single Ti adatom on bare CoSi2(111), ending in a Si-Co-Si trilayer
functional: r2SCAN+rVV10
shortest adatom–Co bond length at the saddle point of the hop with the lowest activation energy: 2.10 angstrom
saddle-point height over the outermost atom of the clean surface, lowest-energy hopping path: 1.31 angstrom
atoms-in-molecules (AIM) charge at the saddle point of the minimum-barrier hop: 1.18 e
absolute value of the Hirshfeld-projected spin moment on the adatom, easiest-hop TS: 0.00 μB

a single Al adatom on Co(0001) under 3% of biaxial tension
functional: RPBE
shortest distance to an Co atom at the most stable adsorption site: 2.42 angstrom
zad − z_top(clean) at the lowest-energy site: 1.89 angstrom
Bader charge at the most stable site: 0.78 e
size of the adatom's Hirshfeld spin moment at its lowest-energy binding site: 0.02 μB
energy in the hcp hollow less that in the fcc hollow: 0.025 eV